ordered CoGe0.5Si0.5(001) slab (space group P2_1), slab thickness = 9.0 Å by PBE -> work function 4.50 eV
IrO2 (space group P42/mnm), (110) surface, 12.6 Å film by PBEsol -> work function 6.00 eV
Al3In (space group I4/mmm), (100) surface, 4.2 Å film by PBEsol -> work function 4.39 eV
Hf2Ni3Si4 (hafnium nickel silicide) (space group Cmce), (110) slab, slab thickness = 7.2 Å by r2SCAN -> work function 4.46 eV